Simulation summary

diamond-cubic germanium in Fd$\bar{3}$m, point defect Sn$_{Ge}$, neutral; PBEsol; Sn–Ge distance to the 4 nearest Ge neighbors 2.59 angstrom